Simulation summary

compound & symmetry & case & theory & density of states within about 0.2 eV of the Fermi level [states/eV per atom] \\
\hline
AuCu$_2$Sn$_4$(0001) slab & R$\bar{3}$m & 8.9 Å film & optB88-vdW & 0.428 \\